LaScAl<sub>2</sub>O<sub>6</sub> (No. 44), -0.8% (001) biaxial strain
functional: r2SCAN
lattice constant a: 5.258 angstrom
lattice constant b: 7.355 angstrom
cell length c: 5.251 angstrom
ρ: 5.460 g/cm3
mean NN distance: 1.954 angstrom
shortest Sc–neighbor distance in the first coordination shell: 2.171 angstrom

Li<sub>2</sub>HgGeS<sub>2</sub>Se<sub>2</sub> (No. 42)
functional: HSE06
lattice constant a: 7.954 angstrom
lattice constant b: 8.125 angstrom
cell length c: 11.36 angstrom
ρ: 4.609 g/cm3
mean NN distance: 2.357 angstrom
shortest S–neighbor distance in the first coordination shell: 2.231 angstrom

Ga<sub>6</sub>NP<sub>5</sub> (No. 156), -1% (0001) biaxial strain
functional: r2SCAN
lattice constant a: 3.722 angstrom
cell length c: 18.46 angstrom
ρ: 4.402 g/cm3
mean NN distance: 2.243 angstrom
shortest Ga–neighbor distance in the first coordination shell: 1.959 angstrom
distance from gallium to the furthest atom in its first coordination sphere: 2.353 angstrom

Ga<sub>2</sub>SiO<sub>5</sub> (No. 62), at 6 GPa
functional: r2SCAN
lattice constant a: 7.746 angstrom
lattice constant b: 5.908 angstrom
cell length c: 7.620 angstrom
ρ: 4.715 g/cm3
mean NN distance: 1.696 angstrom
shortest Si–neighbor distance in the first coordination shell: 1.577 angstrom

TaCo<sub>8</sub> (No. 139), ferromagnetic
functional: PBEsol
lattice constant a: 7.507 angstrom
cell length c: 3.518 angstrom
ρ: 10.93 g/cm3
mean NN distance: 2.403 angstrom

Sc<sub>4</sub>CSb<sub>2</sub> (No. 139)
functional: r2SCAN
lattice constant a: 4.451 angstrom
cell length c: 14.79 angstrom
ρ: 4.932 g/cm3
mean NN distance: 2.456 angstrom

K<sub>2</sub>LiNiF<sub>6</sub> (No. 225)
functional: PBE+U
lattice constant a: 8.058 angstrom

alpha-WCl<sub>6</sub>, at 6 GPa
functional: HSE06+D3
lattice constant a: 5.685 angstrom
cell length c: 15.71 angstrom
ρ: 4.494 g/cm3
mean NN distance: 2.260 angstrom
shortest Cl–neighbor distance in the first coordination shell: 2.260 angstrom
distance from chlorine to the furthest atom in its first coordination sphere: 2.260 angstrom
lab value: WCl6 (R-3) at ambient pressure: density 3.5 g/cm³ (298 K); WCl6 (α, R-3) at ambient pressure: a = 6.09, c = 16.68 Å

Sr<sub>4</sub>In<sub>2</sub>N (No. 141)
functional: r2SCAN
lattice constant a: 5.247 angstrom
cell length c: 30.66 angstrom
ρ: 4.675 g/cm3
mean NN distance: 2.782 angstrom
lab value: a = 5.24, c = 30.67 Å (tetragonal), density 4.69 g/cm³ (tetragonal, calculated from X-ray cell)

Ta<sub>3</sub>W<sub>2</sub>Mo<sub>3</sub> (No. 71), +0.8% [010] uniaxial strain
functional: r2SCAN
lattice constant a: 3.199 angstrom
lattice constant b: 4.561 angstrom
cell length c: 18.13 angstrom
ρ: 15.04 g/cm3
mean NN distance: 2.731 angstrom
shortest W–neighbor distance in the first coordination shell: 2.691 angstrom

Y<sub>2</sub>Sc<sub>2</sub>O (No. 123), at 8 GPa
functional: r2SCAN
lattice constant a: 4.864 angstrom
cell length c: 4.199 angstrom
ρ: 4.742 g/cm3
mean NN distance: 2.455 angstrom
shortest O–neighbor distance in the first coordination shell: 2.100 angstrom
distance from oxygen to the furthest atom in its first coordination sphere: 2.100 angstrom

Cd8Mg2SeSTe8 (P1)
functional: r2SCAN
lattice constant a: 7.866 angstrom
lattice constant b: 9.107 angstrom
cell length c: 10.11 angstrom
ρ: 5.224 g/cm3
mean NN distance: 2.716 angstrom
shortest Se–neighbor distance in the first coordination shell: 2.563 angstrom